DFT results

Compound & Symmetry & Functional & Result \\
\hline
Cs2BaP2O7 & P2_1/c & r2SCAN shifted to the HSE06 gap & refractive index at long wavelengths 1.62; electronic permittivity 2.62; refractive index at 589 nm 1.63; birefringence at long wavelengths 0.025; birefringence at 589 nm 0.027; Abbe number 68 \\
C7H10O5 & P2_1 & r2SCAN+rVV10 shifted to the HSE06 gap & refractive index at long wavelengths 1.60; electronic permittivity 2.56; refractive index at 589 nm 1.61; birefringence at long wavelengths 0.028; birefringence at 589 nm 0.030; Abbe number 70 \\
InNbCl6 & C2/m & r2SCAN+rVV10 shifted to the HSE06 gap & refractive index at long wavelengths 2.24; electronic permittivity 5.03; refractive index at 589 nm 2.50; birefringence at long wavelengths 0.104; birefringence at 589 nm 0.239; onset of direct absorption at 1 per μm 2.45 eV \\
NaOsBr6 & C2/c & r2SCAN+rVV10 shifted to the HSE06 gap & refractive index at long wavelengths 2.63; electronic permittivity 6.93; refractive index at 589 nm 2.50; birefringence at long wavelengths 0.262; birefringence at 589 nm 0.091; onset of direct absorption at 1 per μm 1.52 eV \\
BaYCl5 & C2/c & r2SCAN+rVV10 shifted to the HSE06 gap & refractive index at long wavelengths 1.75; electronic permittivity 3.06; refractive index at 589 nm 1.78; birefringence at long wavelengths 0.046; birefringence at 589 nm 0.050; Abbe number 39 \\
Sc3MoO6 & R-3 & r2SCAN+U shifted to the HSE06 gap & refractive index at long wavelengths 2.14; electronic permittivity 4.58; refractive index at 589 nm 2.21; birefringence at long wavelengths 0.008; birefringence at 589 nm 0.013; Abbe number 22 \\
Ba2CoTaO6 & I4/mmm & r2SCAN+U shifted to the HSE06 gap & refractive index at long wavelengths 2.25; electronic permittivity 5.07; refractive index at 589 nm 2.40; birefringence at long wavelengths 0.186; birefringence at 589 nm 0.320; onset of direct absorption at 1 per μm 2.66 eV \\
RbAg2BiCl6 & R3 & r2SCAN+rVV10 shifted to the HSE06 gap & refractive index at long wavelengths 1.92; electronic permittivity 3.70; refractive index at 589 nm 1.98; birefringence at long wavelengths 0.017; birefringence at 589 nm 0.021; Abbe number 23 \\
CaLa2TiO6 & P2_1/c & r2SCAN shifted to the HSE06 gap & refractive index at long wavelengths 2.08; electronic permittivity 4.33; refractive index at 589 nm 2.13; birefringence at long wavelengths 0.041; birefringence at 589 nm 0.044; Abbe number 33 \\
ThZrGe2O8 & I-4m2 & r2SCAN shifted to the HSE06 gap & refractive index at long wavelengths 1.91; electronic permittivity 3.65; refractive index at 589 nm 1.94; birefringence at long wavelengths 0.074; birefringence at 589 nm 0.076; Abbe number 46 \\
AgMnVCl6 & P-31c & r2SCAN+U shifted to the HSE06 gap & refractive index at long wavelengths 1.94; electronic permittivity 3.75; refractive index at 589 nm 2.02; birefringence at long wavelengths 0.024; birefringence at 589 nm 0.030; onset of direct absorption at 1 per μm 2.46 eV \\
CsPr(SO4)2 & Pnna & r2SCAN shifted to the HSE06 gap & refractive index at long wavelengths 1.64; electronic permittivity 2.69; refractive index at 589 nm 1.65; birefringence at long wavelengths 0.034; birefringence at 589 nm 0.037; Abbe number 72 \\
Mn3(PO4)2 & P2_1/c & r2SCAN+U shifted to the HSE06 gap & refractive index at long wavelengths 1.68; electronic permittivity 2.83; refractive index at 589 nm 1.70; birefringence at long wavelengths 0.035; birefringence at 589 nm 0.036; Abbe number 59 \\
Na3Cu3As2 & R-3m & r2SCAN shifted to the HSE06 gap & refractive index at long wavelengths 3.37; electronic permittivity 11.4; refractive index at 589 nm 4.41; birefringence at long wavelengths 0.571; birefringence at 589 nm 1.392; onset of direct absorption at 1 per μm 1.21 eV \\
Li2AgThCl8 & P-1 & r2SCAN+rVV10 shifted to the HSE06 gap & refractive index at long wavelengths 2.07; electronic permittivity 4.29; refractive index at 589 nm 2.04; birefringence at long wavelengths 0.628; birefringence at 589 nm 0.373; onset of direct absorption at 1 per μm 1.60 eV \\
Ruddlesden–Popper Gd2Ti2O5S2 & - & r2SCAN shifted to the HSE06 gap & refractive index at long wavelengths 2.41; electronic permittivity 5.80; refractive index at 589 nm 2.54; birefringence at long wavelengths 0.025; birefringence at 589 nm 0.036; onset of direct absorption at 1 per μm 2.80 eV \\
C7H5ClN4O & P21/c & r2SCAN+rVV10 shifted to the HSE06 gap & refractive index at long wavelengths 1.80; electronic permittivity 3.24; refractive index at 589 nm 1.85; birefringence at long wavelengths 0.296; birefringence at 589 nm 0.333; Abbe number 23 \\
Y2HgO4 & C2/m & r2SCAN shifted to the HSE06 gap & refractive index at long wavelengths 2.05; electronic permittivity 4.21; refractive index at 589 nm 2.10; birefringence at long wavelengths 0.140; birefringence at 589 nm 0.155; Abbe number 28 \\
HfGeVO6 & P42nm & r2SCAN+U shifted to the HSE06 gap & refractive index at long wavelengths 2.19; electronic permittivity 4.78; refractive index at 589 nm 2.26; birefringence at long wavelengths 0.069; birefringence at 589 nm 0.066; Abbe number 21 \\
FrKSe5 & Cm & r2SCAN+rVV10 shifted to the HSE06 gap & refractive index at long wavelengths 2.51; electronic permittivity 6.28; refractive index at 589 nm 3.17; birefringence at long wavelengths 0.378; birefringence at 589 nm 0.761; onset of direct absorption at 1 per μm 1.98 eV \\
KAg2YBr6 & R3 & r2SCAN+rVV10 shifted to the HSE06 gap & refractive index at long wavelengths 1.91; electronic permittivity 3.66; refractive index at 589 nm 1.97; birefringence at long wavelengths 0.007; birefringence at 589 nm 0.009; Abbe number 23 \\
Rb2ZnGeS4 & Fddd & r2SCAN+rVV10 shifted to the HSE06 gap & refractive index at long wavelengths 1.99; electronic permittivity 3.98; refractive index at 589 nm 2.06; birefringence at long wavelengths 0.109; birefringence at 589 nm 0.119; Abbe number 23 \\
SrCa5P4 & C2/m & r2SCAN+rVV10 shifted to the HSE06 gap & refractive index at long wavelengths 2.62; electronic permittivity 6.87; refractive index at 589 nm 3.06; birefringence at long wavelengths 0.044; birefringence at 589 nm 0.125; onset of direct absorption at 1 per μm 1.88 eV \\
RbNa2TiF6 & Pnnm & r2SCAN+U shifted to the HSE06 gap & refractive index at long wavelengths 1.42; electronic permittivity 2.02; refractive index at 589 nm 1.43; birefringence at long wavelengths 0.007; birefringence at 589 nm 0.007; Abbe number 76 \\